Crystal & Symmetry & Case & Functional & Remark & Result \\
\hline
gas-phase reaction P(OtBu)3 → P(OtBu)2 + OtBu & - & - & PBE0-D3(BJ) & not checked against measurements & bond dissociation enthalpy at 298 K 357.9 kJ mol⁻¹; reaction entropy change at 298 K, 1 bar 211 J/(mol K) \\
F-adsorbed Ge(100) (θ = 4.7 F/nm², clean starting surface: p(2×2), buckled dimers) & - & removal of one surface atom as GeF4(g), A = 1.28 nm² per surface cell & RPBE//r2SCAN+rVV10 & not checked against measurements; an upper bound & energy required for removal at the least strongly held site found, any ligands being taken from the surface 2.72 eV \\
ordered Ga0.125Al0.875N & Cm & carbon interstitial, ordered alloy & DD-RSH-CAM & a lower state may be missing; this method missed its lab check & highest stable charge q 4 e; lowest stable charge state -2 e \\
surface obtained by adding 3.6 H atoms per nm² to bare Mo(110) & - & recoil ejection of Mo from the surface, kick along the outward normal to the Mo atom, which has 10 Mo-Mo and 1 Mo-H bonds to the surface and lies 1.07 Å below the highest atom, 0.84 nm² cell at 0 K & r2SCAN & this method missed its lab check on differences between elements' cohesive energies & rigid dissociation energy for loss of neutral Mo (no atoms relaxed) 7.50 eV \\